{"formula": "CrCoP", "sg": "#62", "case": "Se_P defect, 1 in 8", "xc": "r2SCAN-L", "near-Fermi-level density of states (DOS, window half-width ≈ 0.4 eV) [states/eV per atom]": 0.850, "spin polarisation of the electronic states near the Fermi level [%]": 46.01, "total spin magnetic moment of the cell [μ_B]": 17.07, "largest atomic spin magnetic moment [μ_B]": 2.132}
{"formula": "tin(II) sulfide (SnS)", "sg": "#36", "case": "freestanding sheet, 5 layers", "xc": "HISS", "CBM depth below vacuum [eV]": 3.3, "experimental value": "SnS (Pnma): electron affinity = 3.65 eV (single crystal, 300 K, XPS and IPES)"}
{"formula": "Ga3AlAsSb3", "sg": "P1", "case": "Te substituting for Sb (site 2 of 3), 1 in 12", "xc": "r²SCAN", "cell length a [angstrom]": 4.288, "lattice constant b [angstrom]": 7.394, "lattice parameter c [angstrom]": 7.428, "doped-site bond distance d_avg, averaged over the 4 nearest neighbours [angstrom]": 2.772, "relative change in mean atomic volume [%]": 1.115}
{"formula": "Ga8P7As", "sg": "#1", "case": "neutral As_P defect (site 4 of 7), 32-atom cell, from the pure elements", "xc": "GGA-PBEsol", "E_f [eV]": 0.2}
{"formula": "Ag2HgSnSe2Te2", "sg": "C2", "case": "Mn substituting for Ag, 1 in 8", "xc": "r²SCAN", "remark": "doubtful: the moment doesn't fit the electron count, so bands are partly filled on this k-mesh", "computed highest occupied to lowest unoccupied eigenvalue gap [eV]": 0.000}
{"formula": "ScCu4P2", "sg": "R-3m", "case": "(11-20) surface, 9.8 Å film", "xc": "r2SCAN+rVV10", "near-Fermi-level density of states (DOS, window half-width ≈ 0.2 eV) [states/eV per atom]": 0.277}
{"formula": "CoCu6", "sg": "#166", "case": "Ag_Cu defect (site 1 of 3), 4.17% Ag", "xc": "r²SCAN", "near-Fermi-level density of states (DOS, window half-width ≈ 0.4 eV) [states/eV per atom]": 0.389, "spin polarisation of the electronic states near the Fermi level [%]": -29.15, "total spin magnetic moment of the cell [μ_B]": 7.259, "largest atomic spin magnetic moment [μ_B]": 1.890}
{"formula": "BZrN2Cl", "sg": "#119", "case": "(100) surface, 7.8 Å film", "xc": "r²SCAN", "surface formation energy [J m⁻²]": 0.7}